First-principles data

## ScLuRb2S4 (space group P2/m, monoclinic)
r2SCAN results
mean distance from the Lu site to its 6 nearest neighbours: 2.695 Å

## LuYLi2SeS3 (space group Pm, monoclinic)
r2SCAN results
mean distance from the Lu site to its 6 nearest neighbours: 2.721 Å